compound	symmetry	case	functional	result
BaGd2PdO5	P4/mbm	potassium-for-barium substitution, 1 in 4	PBEsol	theoretical largest energy gap near the Fermi level 2.193 eV; theoretical E_LUMO − E_HOMO 0.000 eV
Ca2SnO4	Pbam	germanium-for-tin substitution, 1 in 8	r2SCAN	substitution energy E_sub 0.5 eV